DFT results

r²SCAN+rVV10 run on N atom adsorbed on the clean Cu(110) surface, coverage of 0.93 × 10¹⁴ cm⁻² finished: deformation energy of the surface = 0.46 eV, interaction energy of the deformed adsorbate and surface = -4.53 eV, nonlocal dispersion term of the adsorption energy = -0.11 eV, zero-point energy change on adsorption = 0.07 eV, highest harmonic wavenumber of the adsorbate = 476 cm-1
r²SCAN with semicore states run on amorphous In-Ga-Zn-O (In:Ga:Zn = 5:1:6), Zn atom (bonded to 4 O at 1.91 to 2.15 Å), quenched sample no. 6, free of defects (remark: such values missed their lab check; a learned potential made the glass) finished: quadrupole coupling C_Q of ⁶⁷Zn = 27.4 MHz